First-principles data

At the rSCAN level, CuPt (P4/mmm) (remark: doubtful) shows a density of states within about 0.4 eV of the Fermi level of 0.760 states/eV per atom.